We ran WC on a neutral copper interstitial defect (Cu_{i}) in rhombohedral lanthanum oxyfluoride (24 atoms/cell) and found that its calculated largest energy gap near the Fermi level is 2.068 eV and its calculated energy separation between the highest filled and lowest empty states is 0.223 eV.
When a freestanding sheet of BiSbTe3 (R3m) (2-layer) is calculated with PBEsol+D3(BJ) (remark: doubtful), the E_vac − E_VBM is 4.92 eV.
When the (10-10) facet of Hf2S (dihafnium sulfide) (P63/mmc) (5.9 Å slab) is calculated with revPBE, the calculated energy gap is 0.00 eV.
When the (001) facet of InSb (indium antimonide) (Pa-3) (11.9 Å slab) is calculated with PBEsol, the E_vac − E_VBM is 4.32 eV. When InSb (F-43m) is measured, the ionisation energy is 4.8 eV (sum of gap and electron affinity).
We ran r2SCAN+D3(BJ)-ATM on ScInN2(11-20) (P3m1) (3.6 Å slab) and found that its E_vac − E_VBM is 4.61 eV.
When Ga substituting for Al in W3AlC2 (P63/mmc) (25% Ga) is calculated with PBEsol, the density of states N(E) averaged over approximately EF ± 0.4 eV is 0.608 states/eV per atom.
When the (0001) surface of corundum-type Ti2O3 (R-3c) (9.3 Å film) is calculated with WC, the vacuum work function is 2.56 eV. Experiment gives Ti2O3 (R-3c) a work function of 3.9 eV (single crystal, (10-12) face, UHV cleaved).
We ran PBEsol on a platinum-for-ruthenium substitution (Pt_{Ru}) (site 3 of 5) in ReRu (P3m1) (doped with 6.67% platinum) and found that its unit-cell edge length a is 2.727 Å, its lattice parameter c is 21.71 Å, its average bond length at the dopant site (12 nearest neighbors) is 2.709 Å and its relative change in volume per atom is 0.300 %.